Crystal  Symmetry  System  lab value  Functional  Remark  Ionisation energy [eV]
trigonal MoSSe  P-3m1  isolated sheet, N = 3 layers  -  PBE+D3(BJ)  doubtful  5.32
In5P4As  Imm2  (100) surface, 6.4 Å film  -  r2SCAN  -  5.37
zinc-blende CdO  -  (110) surface plane, 10.9-Å-thick slab  -  r2SCAN+D4  -  5.87
InBi  -  (110)-oriented film, approx. thickness 10 Å, As instead of the outermost Bi  -  PW91  -  4.65
cubic SnGe  F-43m  (110) surface plane, H-passivated thin film, t = 11.0 Å  -  PBE  -  4.49
orthorhombic GeSiO4  Cmmm  (010) surface plane, 12.3-Å-thick slab  -  PBEsol  -  7.81
cubic MgO  Fm-3m  (001) surface plane, 10.5-Å-thick slab  MgO (Fm-3m): ionisation energy 6.7 eV (MIES)  HSE06@PBE  -  6.50
hexagonal K3Sb  P6_3/mmc  (0001) surface plane, 21.4-Å-thick slab  K3Sb (phase not stated): ionisation energy 2.6 eV (film, effective photoemission threshold of photocathode)  PBEsol  -  2.38
Sr2OS  R-3m  (11-20) surface, 7.8 Å film  -  PBEsol  -  4.19
Zr8S12TeSe3  -  isolated sheet  -  r2SCAN  -  6.03
alpha-Sn  Fd-3m  (111) surface, 7.5 Å film, hydrogen-capped  -  PBE  -  4.50
WMoS2Te2  Cm  sheet, 1 layer  -  HSE06@PBE  -  5.15
hexagonal Gd2O3  P-3m1  (0001) surface, 17.5 Å film  -  PBEsol  -  5.85
InP  -  (110)-oriented film, approx. thickness 8 Å, As instead of the outermost P  -  PBE  -  4.80
tetragonal Li3AgCl3Br  I4mm  (100) surface plane, 5.2-Å-thick slab  -  PBE  -  6.36
rhombohedral BeZn3S3Se  R3m  (11-20) surface plane, 3.8-Å-thick slab  -  LDA  -  6.36